Computed values

At the RPBE level, diffusion of the pair of substitutional Ru and a vacancy on Ni sites along the (110) twin boundary in MnP-type NiSi (remark: not checked against measurements) shows a segregation energy from the same defect in bulk NiSi (negative if bound) of -0.49 eV.